Computed values

According to DFT (PBE), BaSrHfTiO$_{6}$ (Pmmm, orthorhombic) (+0.5% (001) biaxial strain) has a maximum distance from Hf to its first-shell neighbors of 2.097 Å and a (001) out-of-plane strain of -0.313 %.
According to HSE06 hybrid DFT, Li$_{2}$MnN$_{2}$ (P-3m1, trigonal) (uniaxial strain ∥ [1-100]: +1.5%) has a net spin moment of 0.60 μB per atom.
At the r2SCAN meta-GGA level, InGa$_{3}$Al$_{2}$Sb$_{6}$ (Cm, monoclinic) shows a V/N of 30.1 Å³ per atom.
At the DFT (PBEsol) level, NaLaZr$_{2}$O$_{6}$ (Imm2, orthorhombic) (uniaxial strain ∥ [010]: +1%) shows a cell length a of 5.777 Å, a b of 8.140 Å, a length of lattice vector c of 5.715 Å, a D$_{calc}$ of 5.441 g/cm^3, a mean NN distance of 2.143 Å and a minimum distance from Zr to its nearest neighbors of 2.073 Å.
According to DFT (PBEsol), PbGeSi$_{4}$N$_{8}$ (F-43m, cubic) has a D$_{calc}$ of 6.242 g/cm^3, a mean NN distance of 1.904 Å, a cell length a of 8.126 Å and a Pb-site bond length averaged over the 4 nearest neighbours of 2.042 Å.
According to PET-OMAD-S (machine-learned potential), Ta$_{2}$ZrMoC$_{2}$ (P3m1, trigonal) has a lowest q = 0 optical phonon frequency ν$_{opt}$ (minus sign if imaginary) of 43.38 cm⁻¹.
At the PET-MAD-S 1.6 (machine-learned potential) level, TiMoS$_{4}$ (P2/m, monoclinic) (remark: doubtful: it includes the strain energy of another functional's geometry) shows a ΔE$_{f}$ of -1.08 eV atom⁻¹.
At the DFT (PBE) level, TiF (F-43m) (at 10 GPa) (remark: doubtful: it includes the strain energy of another functional's geometry) shows an enthalpy relative to the P42/mmc phase of 272.7 meV/atom.
At the DFT (PBE) level, InNi$_{2}$Sb (P-6m2, hexagonal) shows a ρλ perpendicular to the c-axis of 7.418 10⁻¹⁶ Ω m² and a ρλ figure of merit for c-axis transport of 20.66 10⁻¹⁶ Ω m².
According to DFT (PBE), YMn2O4 (C2/c) (remark: not the ground state; doubtful) has a hole effective mass (harmonic mean over directions) of 1.953 mₑ.
At the DFT-LDA level, CdMnSeTe (Cm, monoclinic) (uniaxial strain ∥ [100]: +0.75%) shows a max. atomic spin moment m$_{s}$ of 4.178 μ_B.
According to DFT (PBEsol), Si$_{7}$C (P-43m, cubic) has a cell length a of 5.162 Å, a D$_{calc}$ of 2.519 g/cm^3, a mean NN distance of 2.122 Å, a minimum distance from C to its nearest neighbors of 2.001 Å and a maximum distance from C to its first-shell neighbors of 2.001 Å.
According to SCAN, CsPbCl$_{2}$Br (P4/mmm, tetragonal) (uniaxial strain ∥ [100]: -2%) has a m$_{e}$* of 0.21 mₑ.
According to DFT (PBE), cinnabar HgTe (under biaxial strain of +2% in the (0001) plane, other dimensions fixed) has a hole effective mass (harmonic mean over directions) of 0.774 mₑ, an E$_{strain}$ of 1.190 meV/atom and a mean in-plane stress (negative in compression) of 0.268 GPa. In the lab, unstrained HgTe (zinc blende, F-43m) shows a hole mass of 0.42 m_e (single value).
At the DFT (PBEsol) level, In$_{2}$Ga$_{3}$AlP$_{6}$ (Cm, monoclinic) shows a V/N of 19.9 Å³ per atom.
At the PET-MAD-S 1.6+D3(BJ) (machine-learned potential) level, ordered Sb$_{2}$Se$_{0.5}$Te$_{2.5}$ (Cm, monoclinic) (at a pressure of 1 GPa) shows a V/N of 31.2 Å³ per atom.